At the spin-polarized r2SCAN+rVV10 on geometries relaxed without spin level, a ferroelectric Pca2_1 ZrO2(001) film sandwiched between Ti-terminated TiN(111) electrodes under short-circuit conditions (8 cation planes thick, rock-salt TiN strained to fit the film, abrupt single-domain model, polarization counted from cubic fluorite, with 1/2 N added for each outermost cation at its top interface, polarized toward the top interface) (remark: not checked against measurements; includes any change in the interface's reconstruction) shows a formation energy with respect to the stoichiometric interface and N2 at 0 K, without corrections of -4.15 eV per N added.